First-principles data

- K2Li2SnTe4 [Fmm2]: r²SCAN+rVV10 theoretical band gap 1.29 eV